Simulation summary

hybrid DFT (HSE06) run on 4H-SiC (P63mc), interstitial Rh atom (Rh_i), total magnetic moment 2 μB for q = +1 and 1 μB for q = 0, metastable configuration at q = 0 (remark: the spin is unsure) finished: (+/0) CTL above the VBM = 1.40 eV, (+/0) CTL below the CBM = 1.74 eV
DFT (PBEsol) run on polar orthorhombic ZrO2 (space group Pca2_1) with 3.12% of the cations replaced by Y and 3.12% by Ta, zero stress, single Zr30YTaO64 SQS cell, homogeneous polarization switching with polar and spacer layers interchanged (remark: not checked against measurements) finished: energy of the switched state relative to the initial state, with the dopant sites unchanged = 0.0 meV per formula unit, P_s along c (ΔP/2) = 54.0 μC/cm²